First-principles data

Q: What does PBE+D3(BJ) give for InGaAl2O6 in Cm (remark: doubtful: it includes the strain energy of another functional's geometry)?
A: The formation energy referenced to the Cm phases of GaAlO3 and InAlO3 is -17.25 meV per atom.